{"formula": "As₂Se₃ (amorphous)", "case": "one HF molecule, at one cell's lowest site, centred 3.04 Å from the nearest atom of the undisturbed glass, closest contact H to Se 2.23 Å, at rest", "xc": "r2SCAN+rVV10", "remark": "a learned potential made the glass", "harmonic vibrational frequency of the guest's highest mode with the glass atoms frozen [cm^-1]": 3310, "harmonic wavenumber ν̃ of the 2nd highest guest mode in a rigid glass matrix [cm^-1]": 630, "3rd highest harmonic eigenfrequency of the guest with the glass immobilised [cm^-1]": 600, "4th highest harmonic normal-mode frequency of the gas species with the glass network fixed [cm^-1]": 160, "5th highest harmonic normal-mode frequency of the gas species with the glass network fixed [cm^-1]": 90, "6th highest harmonic normal-mode frequency of the gas species with the glass network fixed [cm^-1]": 40}
{"formula": "La₂Si₂O₇ (amorphous)", "case": "one He atom, at one cell's lowest site, centred 2.62 Å from the nearest atom of the undisturbed glass, closest contact He to O 2.63 Å, at rest", "xc": "r2SCAN+rVV10", "remark": "a learned potential made the glass", "harmonic vibrational frequency of the guest's highest mode with the glass atoms frozen [cm^-1]": 260, "harmonic wavenumber ν̃ of the 2nd highest guest mode in a rigid glass matrix [cm^-1]": 180, "3rd highest harmonic eigenfrequency of the guest with the glass immobilised [cm^-1]": 150}
{"formula": "ZrSiO₄ (amorphous)", "case": "one H2O molecule, at one cell's bottleneck, in a ring of 4 Zr, 3 Si and 7 O atoms, centred 2.29 Å from the nearest atom of the undisturbed glass, closest contact H to O 1.90 Å, at the transition state", "xc": "r2SCAN+rVV10", "remark": "a learned potential made the glass; for the intact gas, which may also react with the glass", "7th highest harmonic normal-mode frequency of the gas species with the glass network fixed [cm^-1]": 310, "8th highest harmonic normal-mode frequency of the gas species with the glass network fixed [cm^-1]": 220}